Simulation summary

At the r2SCAN level, sulvanite-type Cu3TaS4 (space group P-43m) shows an average electron effective mass of 1.20 m_0.